Calculated properties

Compound  Space group  Case  Theory  Remark  Result
gas-phase dissociative ionization e⁻ + i-C3F7OCH3 → i-C3F7⁺ + OCH3 + 2 e⁻  -  parent molecule: heptafluoroisopropyl methyl ether  r²SCAN-D4//ωB97X-D3(BJ)  -  thermochemical threshold energy at 0 K 13.59 eV
breaking of the Ge-O bond in a cluster model of SiGe oxide, Ge(OH)3-OSiH3, on reaction with H3PO4 in the aqueous phase  -  3 additional explicit water molecules, 1 M etchant, associative mechanism  PBE0-D3(BJ)/SMD//B3LYP-D4  this method missed its lab check; the change with temperature is unreliable  log10 of the Eyring rate per bond in s⁻¹ (80 °C, 1 mol/L of etchant) 5.8; log10 of the Eyring rate per bond in s⁻¹ (160 °C, 1 mol/L of etchant) 4.9
amorphous InGaZnO4  -  In atom (with a share of the trapped electrons; neighbours O at 2.16, 2.18, 2.43 and 2.59 Å; nearest metal Ga at 2.75 Å; 1.73 Å from the defect) at an O vacancy holding one H (charge -1; as H on metal; the missing O was bonded to 1 In, 1 Ga and 1 Zn; nearest metals Ga at 1.4 Å, In at 1.7 Å, Zn at 2.2 Å, Zn at 3.3 Å and In at 3.5 Å)  HSE06 ΔSCF on r²SCAN geometries  not checked against measurements; a learned potential made the glass; metals trap two of the electrons, and in HSE06 such forms are almost never as stable as charge +1; without the cell's charged background, about 0.2 eV higher per unit of positive charge  core-level In 3d binding-energy shift (relative to its element's mean in the defect-free film) -0.14 eV
amorphous SiO2 with 4.1 OH per nm²  -  reaction C2H5O* + H2 → EtOH + H* at a full inhibitor layer of ethanol (bound by EtOH + OH* → C2H5O* + H2O; 3.4 per nm²), 1.45 nm² cell  rev-vdW-DF2//r²SCAN+rVV10  r2SCAN+rVV10 missed its lab check on layers' densities and losses; one patch of a glass that a learned potential made; the slab has a lower form  reaction energy (from the separated reactants to the adsorbed products) 0.81 eV; reaction energy (from the separated reactants to the separated products) 1.22 eV; desorption energy of the gaseous product 0.42 eV
Sr10Al4Si6O  Immm  r2SCAN structure, axes a < b < c  r²SCAN+SOC + Boltzmann transport with a constant mean free path  not checked against measurements  transverse orbital magnetoresistance Δρ/ρ (averaged over three axes, with field times mean free path at 100 T nm) 2.0 %; transverse orbital magnetoresistance Δρ/ρ (averaged over three axes, with field times mean free path at 1000 T nm) 100 %; longitudinal orbital magnetoresistance Δρ/ρ (averaged over three axes, with field times mean free path at 100 T nm) 1.2 %; longitudinal orbital magnetoresistance Δρ/ρ (averaged over three axes, with field times mean free path at 1000 T nm) 36 %
gaseous GaPhCl2  -  name: dichloro(phenyl)gallium  binary-encounter-Bethe (BEB) theory on Hartree-Fock orbitals with an ωB97M-V threshold  not checked against measurements  peak total electron-impact ionization cross section 20.4 Å²; electron energy at the peak of the ionization cross section 74 eV
orthorhombic LaPt  Cmcm  -  PBEsol + Boltzmann transport  the same calculation in r2SCAN missed its lab check  phonon-limited resistivity at 373 K (along a) 20.8 μΩ cm; phonon-limited resistivity at 373 K (along b) 27.4 μΩ cm; phonon-limited resistivity at 373 K (along c) 14.9 μΩ cm; phonon-limited resistivity at 373 K (averaged over directions) 19.8 μΩ cm
bare α-Al2O3(0001)  -  Al atom (in C4H10AlO; bonded to O and C, and to 3 O of the surface) of reacted AlMe2(OiPr) (split into C4H10AlO (on Al and O) and CH3 (on Al)), coverage 0.73 per nm²  r²SCAN ΔSCF on r²SCAN+rVV10 geometries  its lab check passed, but had no case like this; other products may be lower  core-level Al 2p3/2 binding-energy shift (relative to the substrate's own line) 1.32 eV; initial-state part of the Al 2p3/2 shift (relative to the substrate's own line) 1.28 eV; final-state (screening) part of the Al 2p3/2 shift (relative to the substrate's own line) 0.04 eV
polar orthorhombic (Pca21) HfO2 with La on 12.5% of the cation sites, Ce on 6.25% of the cation sites and compensating vacancies on 3.12% of the O sites  -  stress-free, one quasi-random Hf26La4Ce2O62 cell  LDA  not checked against measurements; the polar phase is strongly distorted  Hill bulk modulus 219 GPa; Hill shear modulus 92 GPa
sinoite (Si2N2O)  -  (V_O + V_Si) complex, charge -3, spin 1/2, about C1 symmetry, nucleus: O with 2 Si at 1.63 Å, 3.75 Å from the atom with the most spin  HSE06  -  principal ¹⁷O hyperfine value (smallest in size) -4.05 MHz; principal ¹⁷O hyperfine value (middle in size) -4.16 MHz; principal ¹⁷O hyperfine value (largest in size) -5.13 MHz; core-polarization part of the isotropic ¹⁷O hyperfine coupling 0.12 MHz
Si(111) surface with each outermost Si atom capped by one H atom  -  Cl atom (in ClMoO2; bonded to Mo) of the adsorbed product of the step Si-H* + MoO2Cl2 → Si-MoO2Cl* + HCl, coverage 0.87 × 10¹⁴ cm⁻²  HSE06 ΔSCF on r²SCAN+rVV10 geometries  not checked against measurements; the product may have lower forms; less sure, as electrons probably drifted into a level that the hole pulls down  core-level Cl 2p3/2 binding-energy shift (relative to Cl bonded to Mo in gaseous MoO2Cl2) -2.40 eV
I⁻ + SnH3⁺ ion-pair channel of gas-phase SnH3I under electron impact  -  -  B2GP-PLYP-D3(BJ)//ωB97X-D3(BJ)  not checked against measurements  thermochemical threshold energy at 0 K 7.45 eV
CNH adsorbed on Si-terminated tetragonal MoSi2(112)  -  -  RPBE//rev-vdW-DF2  the same calculation in rev-vdW-DF2 missed its lab check  formation energy (against CH4(g), NH3(g) and H2(g)) 2.66 eV
reactant complex of the gas-phase reaction Hf(CH3O)3Cp + SiH3OH → Hf(OSiH3)(CH3O)3 + CpH  -  singlet; second reactant: a molecular model of a lone silanol, in its smallest model; surface modeled: silica  PBE0-D3(BJ)//ωB97X-D3(BJ)  not checked against measurements  enthalpy at 298 K relative to the separated reactants -46.7 kJ/mol
Mo(NO)/Mo(111) adsorption system  -  -  rev-vdW-DF2  this method missed its lab check; some starts fell apart, so it may be short-lived  formation energy (against Mo(s), NH3(g), H2O(g) and H2(g)) 1.09 eV
wurtzite GaN with Be on 2.08% of the cation sites and O on 2.08% of the anion sites  -  stress-free, one quasi-random Ga47BeN47O cell, uniform polarization reversal through the layered hexagonal structure  r²SCAN+rVV10  this method missed its lab check; real films switch at far lower fields  intrinsic coercive field from the path's steepest slope (forward) 39.0 MV/cm; intrinsic coercive field from the path's steepest slope (backward) 39.2 MV/cm